Simulation summary

At the optB88-vdW//rev-vdW-DF2 level, the dissociation of adsorbed CoH(PF3)4 into adsorbed CoH(PF3)3 and PF3 on Si-terminated CoSi2(111) with 8.1 preadsorbed H atoms per nm² (periodic surface cell of 1.49 square nanometres) (remark: the same calculation in rev-vdW-DF2 missed its lab check on clean surfaces' barriers; the layer has a lower arrangement that the search missed; only an estimate, as no saddle converged) shows an activation energy from the adsorbed reactant of 1.61 eV, a TS energy vs. gas-phase reactant of 0.58 eV and a transition-state destabilization relative to the clean surface, both energies referenced to the gas (positive = less stable) of -0.22 eV.
At the rev-vdW-DF2 level, RhCl3(ads) → RhCl2(ads) + Cl(ads) on Si-terminated RhSi(011), MnP structure with axes b < a < c, at an I precoverage of 8.2 nm⁻² (periodic surface cell of 1.58 square nanometres) (remark: this method missed its lab check on clean surfaces' barriers; the layer rearranges into a higher form than its reference, and a lower one may exist; the saddle has no imaginary mode on a rigid slab) shows an activation energy from the adsorbed reactant of 0.66 eV.
At the RPBE//rev-vdW-DF2 level, the elementary step CH3NC(CH3)NCH2O* + * → CH3NC(CH3)NCH2* + O* on Cu(111) shows an activation energy from the adsorbed reactant of 1.05 eV.
According to optB88-vdW//rev-vdW-DF2, the reaction HI* → H* + I* on Mo(110) precovered with 2.3 acac per nm² (1.75 nm² cell, acac: acetylacetonate) (remark: the same calculation in rev-vdW-DF2 missed its lab check on clean surfaces' barriers; the layer has a lower arrangement that the search missed; the saddle is mainly another motion than the bond's breaking) has an activation energy from the adsorbed reactant of 0.58 eV.